Computed values

## tetragonal Cl19Cs8In4Se in I4/mmm, #139
DFT-PBEsol results
largest spin moment on one atom: 0.567 μB